Simulation summary

a-GaZnO (Ga:Zn = 1:2), Zn atom (bonded to 4 O; 2.86 Å from the defect) at interstitial H (charge +1; as a hydroxyl; nearest metals Ga at 2.2 Å, Ga at 2.4 Å, Zn at 2.5 Å, Zn at 2.7 Å and Zn at 2.9 Å) by DFT (r2SCAN) (remark: such values missed their lab check; a learned potential made the glass) => C_Q (e²qQ/h) of ⁶⁷Zn -27.8 MHz, η (EFG) 0.27
a-InZnO (In:Zn = 1:3), Zn atom (bonded to 4 O; 3.65 Å from the defect) at interstitial H (charge +1; as a hydroxyl; nearest metals Zn at 2.3 Å, In at 2.5 Å, In at 2.5 Å, In at 2.7 Å and In at 2.8 Å) by LAK on r2SCAN geometries (remark: such values missed their lab check; a learned potential made the glass) => C_Q (e²qQ/h) of ⁶⁷Zn -6.2 MHz
a-InZnO (In:Zn = 1:5), Zn atom (bonded to 4 O; 3.98 Å from the defect) at an O vacancy holding two H (charge 0; as two H on metals; the missing O was bonded to 4 Zn; nearest metals Zn at 1.9 Å, Zn at 1.9 Å, Zn at 2.3 Å, Zn at 2.4 Å and Zn at 3.1 Å) by DFT (r2SCAN) (remark: such values missed their lab check; a learned potential made the glass) => C_Q (e²qQ/h) of ⁶⁷Zn 21.9 MHz, η (EFG) 0.73
a-GaZnO (Ga:Zn = 1:1), Zn atom (bonded to 4 O at 1.96 to 2.05 Å), melt-quench model no. 5, without defects by r2SCAN with semicore states (remark: such values missed their lab check; a learned potential made the glass) => C_Q (e²qQ/h) of ⁶⁷Zn -14.6 MHz
a-GaZnO (Ga:Zn = 1:5), Zn atom (bonded to 3 O at 1.80 to 2.03 Å), melt-quench model no. 3, without defects by r2SCAN with semicore states (remark: such values missed their lab check; a learned potential made the glass; the sign means little, as η is near 1) => C_Q (e²qQ/h) of ⁶⁷Zn 48.7 MHz